Simulation summary

compound; symmetry; case; method; remark; result
monoclinic HfO2(001) on amorphous SiO2; -; "Hf atom (bonded to 6 O at 1.95 to 2.27 Å; 2.3 Å from the defect's centre; 1.4 Å into the monoclinic HfO2 from the interface) at an O vacancy (charge +2; 1.5 Å into the monoclinic HfO2 from the interface) in a stack"; PBEsol ΔSCF on HSE06 geometries; "atoms' shifts narrowly missed their lab check; one small model of the interface; the frozen core made Hf's shifts 21% too large in test molecules"; "E_B(Hf 4f, with defect) − E_B(Hf 4f, same atom without defect) 0.80 eV; Hf 4f core-level shift in the initial-state approximation, with respect to the same atom in the absence of the defect 0.83 eV; final-state contribution to the Hf 4f core-level shift relative to the same atom without the defect -0.03 eV"
m-HfO2; -; Hf_i defect, charge +4, atom: Hf with 7 O at 1.97 to 2.43 Å and 1 Hf at 2.67 Å, part of the defect; PBEsol ΔSCF on r²SCAN geometries; "such values missed their lab check, which had only other elements; the frozen core may make Hf's shifts 10 to 20% too large"; Hf 4f core-level shift relative to the perfect crystal 0.57 eV
Hf0.5Zr0.5O2/SiO2 bilayer on (001) silicon; -; "Hf atom (bonded to 6 O at 1.97 to 2.38 Å; 3.5 Å into the amorphous Hf0.5Zr0.5O2 from the SiO2/Hf0.5Zr0.5O2 interface nearest the channel's lower face) in a stack"; HSE06 ΔSCF; "atoms' shifts narrowly missed their lab check; one small model of the interface; a final state kept from drawing electrons into an empty level; the frozen core made Hf's shifts 21% too large in test molecules"; core-level shift (CLS) of Hf 4f from its mean binding energy at interior sites of the amorphous Hf0.5Zr0.5O2 0.15 eV
amorphous HfO2 on amorphous Al2O3; -; "Hf atom (bonded to 6 O at 1.99 to 2.71 Å; 2.2 Å from the defect's centre; 0.7 Å into the amorphous HfO2 from the interface) at an O vacancy (charge +2; 0.3 Å into the amorphous Al2O3 from the interface) in a stack"; r²SCAN ΔSCF on HSE06 geometries; "atoms' shifts narrowly missed their lab check; one small model of the interface; includes a wider rearrangement of the stack; atoms move off their sites; the defect has rebonded away from its first site; the frozen core made Hf's shifts 21% too large in test molecules; not converged with the cell's size"; E_B(Hf 4f, with defect) − E_B(Hf 4f, same atom without defect) 0.70 eV
Pt(111)/a-HfO2/Pt(111); -; "Hf atom (bonded to 7 O at 2.07 to 2.37 Å; 5.5 Å into the amorphous HfO2 from the electrode's outer plane) in a stack"; LAK ΔSCF on r²SCAN geometries; "atoms' shifts narrowly missed their lab check; one small model of the interface; the stack has a lower, rebuilt form; the shift's zero is unsure by a few tenths of an eV; the frozen core made Hf's shifts 21% too large in test molecules"; Hf 4f XPS chemical shift referenced to the average binding energy of amorphous HfO2 sites 3 to 5.5 Å from the metal 0.20 eV
TiN(001)–amorphous HfO2–TiN(001) junction with O added at an areal density of 5.2 nm⁻²; -; "Hf atom (bonded to 6 O at 2.06 to 2.33 Å and 1 N at 2.44 Å; 3.4 Å from the defect's centre; 3.4 Å into the amorphous HfO2 from the electrode's outer plane) at C on O's site (in the electrode's outer plane) in a stack"; r²SCAN ΔSCF; "atoms' shifts narrowly missed their lab check; one small model of the interface; the stack has a lower, rebuilt form; includes a wider rearrangement of the stack; atoms move off their sites; the frozen core made Hf's shifts 21% too large in test molecules"; E_B(Hf 4f, with defect) − E_B(Hf 4f, same atom without defect) -0.09 eV
HfO2 on GaN(0001); -; "Hf atom (bonded to 6 O at 2.00 to 2.20 Å; 1.9 Å into the amorphous HfO2 from the interface at the Ga face (0001) of GaN) in a stack"; PBEsol ΔSCF on HSE06 geometries; "atoms' shifts narrowly missed their lab check; one small model of the interface; the frozen core made Hf's shifts 21% too large in test molecules"; "core-level shift (CLS) of Hf 4f from its mean binding energy at interior sites of the amorphous HfO2 -0.03 eV; initial-state Hf 4f CLS (vs. a-HfO2 interior average) -0.11 eV; total minus initial-state Hf 4f core-level shift (both relative to the mean line inside the amorphous HfO2) 0.08 eV"
Si(001) with an overlayer of HfO2; -; "Hf atom (bonded to 5 O at 1.98 to 2.08 Å; 2.7 Å into the amorphous HfO2 from the interface) in a stack"; r²SCAN ΔSCF on HSE06 geometries; "atoms' shifts narrowly missed their lab check; one small model of the interface; the frozen core made Hf's shifts 21% too large in test molecules"; core-level shift (CLS) of Hf 4f from its mean binding energy at interior sites of the amorphous HfO2 -0.56 eV
HfZrO4; Pc; interstitial N, polar orthorhombic phase, Hf and Zr in alternate (001) planes, charge -3, on the O site with 2 Zr at 2.04 to 2.16 Å and 1 Hf at 2.13 Å, atom: Hf with 6 O at 2.04 to 2.37 Å and 1 N at 2.07 Å, 2.1 Å from the defect; HSE06 ΔSCF on r²SCAN geometries; "such values missed their lab check, which had only other elements; metastable, as the same atoms form a lower defect; the frozen core may make Hf's shifts 10 to 20% too large"; Hf 4f core-level shift relative to the perfect crystal -0.70 eV
a-HfO2/a-In3GaZn2O8 stack; -; "Hf atom (bonded to 6 O at 1.97 to 2.24 Å; 2.5 Å from the defect's centre; 0.6 Å into the amorphous HfO2 from the interface) at an O vacancy (charge +2; 1.6 Å into the amorphous In3GaZn2O8 from the interface) in a stack"; PBEsol ΔSCF on HSE06 geometries; "atoms' shifts narrowly missed their lab check; one small model of the interface; includes a wider rearrangement of the stack; the frozen core made Hf's shifts 21% too large in test molecules"; "Hf 4f binding energy shift relative to the average inside the defect-free amorphous HfO2 0.50 eV; initial-state part of ΔE_B(Hf 4f) w.r.t. the mean E_B of interior sites in amorphous HfO2 with the defect absent 0.50 eV; Hf 4f final-state shift, referenced to the mean peak position in the interior of the pristine amorphous HfO2 0.00 eV"
GaInO4Zn; P2/m; Hf_In-V_Ga pair, Ga and Zn ordered in rows, charge -2, on the In site with 6 O at 2.15 to 2.21 Å, atom: Hf with 7 O at 1.97 to 2.41 Å, part of the defect; r²SCAN ΔSCF; "such values missed their lab check, which had only other elements; the frozen core may make Hf's shifts 10 to 20% too large"; "Hf 4f binding energy minus that of hafnium substituting for gallium in charge state +1 -0.78 eV; initial-state component of the Hf 4f XPS chemical shift, referenced to hafnium substituting for gallium in the +1 charge state -0.70 eV; Hf 4f XPS shift due to final-state effects (referenced to hafnium substituting for gallium in the +1 charge state) -0.08 eV"
amorphous HfO2/monolayer WSe2 stack; -; "Hf atom (bonded to 6 O at 2.03 to 2.15 Å; 6.0 Å into the amorphous HfO2 from the interface) in a stack"; HSE06 ΔSCF on HSE06+D3(BJ) geometries; "atoms' shifts narrowly missed their lab check; one small model of the interface; the frozen core made Hf's shifts 21% too large in test molecules"; core-level shift (CLS) of Hf 4f from its mean binding energy at interior sites of the amorphous HfO2 -0.01 eV